Zn transport along the (10-11)/[1-210] symmetric tilt grain boundary in hexagonal close-packed Ru by PBEsol (remark: the same calculation in r2SCAN missed its lab check) → activation energy Q for diffusion parallel to [1-210], incl. any defect formation 4.04 eV, activation energy Q for diffusion parallel to [10-1-2], incl. any defect formation 4.72 eV, activation energy in the easiest direction minus the bulk value -0.95 eV, segregation-corrected activation energy difference, Qgb + E_seg − Q_bulk (easiest direction) -1.51 eV
short-circuited IrAl(110)/ZrO2(001)/IrAl(110) capacitor with a ferroelectric Pca2_1 film, tFE = 8 cation layers, IrAl (CsCl type) strained to the FE, abrupt interfaces, single domain, P referenced to Fm-3m fluorite by RPBE on r²SCAN+rVV10 geometries (remark: not checked against measurements) → electric field across the film thickness (negative when opposing the polarisation) 2.2 MV/cm